{"formula": "Ho₂CTe", "sg": "#166", "xc": "r2SCAN+rVV10", "remark": "4f moments left out", "magnetic moment [μB per atom]": 0.00}
{"formula": "Cs₃BAs₂", "sg": "#15", "xc": "r2SCAN+rVV10", "shear modulus [GPa]": 7, "Young's modulus [GPa]": 18}